Calculated properties

crystal & space group & case & functional & DOS within ~0.4 eV of E$_F$ [states/eV per atom] \\
\hline
triclinic SnGe$_{11}$ & P1, No. 1 & $\mathrm{As_{Ge}}$ defect (site 9 of 11), substituted fraction x = 1/33 & optPBE-vdW & 0.144 \\